Calculated properties

crystal & space group & method & remark & theoretical density [g cm⁻³] \\
\hline
FeBON & P4/nmm & r2SCAN & - & 4.83 \\
CeCd & P4/mmm & r2SCAN & - & 7.16 \\
V$_2$Te$_3$ & R$\bar{3}$c & r2SCAN & - & 6.39 \\
LiBaB9O15 & R3c & r2SCAN & - & 2.68 \\
KNiPuS$_3$ & Cmcm & r2SCAN & - & 5.14 \\
Ba$_3$P & Cmcm & r2SCAN+rVV10 & - & 4.33 \\
LaW$_8$O$_{24}$ & I4/mmm & r2SCAN+U & - & 7.39 \\
Ca8InAl2 & Immm & r2SCAN & - & 2.31 \\
Ba$_2$NdRuO$_6$ & C2/m & r2SCAN & - & 6.65 \\
MnVF5 & Immm & r2SCAN+U & - & 3.48 \\
CeNi$_2$Zn & P6$_3$/mmc & r2SCAN & - & 8.72 \\
La2FeRu3 & R-3m & r2SCAN & - & 9.46 \\
Zr$_5$Al$_4$ & P6$_3$/mcm & r2SCAN & elastically unstable & 5.24 \\
Ho2CuB8O16 & Pbam & r2SCAN & - & 4.65 \\
La$_2$In$_2$Si & Cmcm & r2SCAN & - & 6.27 \\
Tl$_2$SrTa$_2$O$_7$ & I4/mmm & r2SCAN & elastically unstable & 8.85 \\
Cr$_4$CoIr$_3$ & I4/mmm & r2SCAN & - & 13.3 \\
Sr$_2$Ca$_8$Zn & C2/m & r2SCAN & - & 2.01 \\
FeScF$_6$ & Fm$\bar{3}$m & r2SCAN+U & - & 2.90 \\
Pd6PtGe2 & R-3m & r2SCAN & elastically unstable & 11.7 \\
ZrNiSiP & P4/nmm & r2SCAN & - & 5.90 \\
Ba3Pd2Au2Ge4 & Immm & r2SCAN & - & 7.96 \\
Ti$_6$VBi & Amm2 & r2SCAN & elastically unstable & 6.31 \\
Ca$_2$SnGeN$_4$ & Pmn2$_1$ & r2SCAN & elastically unstable & 4.48 \\